First-principles data

chalcopyrite MgSnAs₂ was studied in G0W0 with spin-orbit coupling, where its theoretical band gap equals 1.37 eV.
Within HSE06, Mg₃Se₂S (space group Cmc2₁) is found to have a theoretical band gap of 3.85 eV.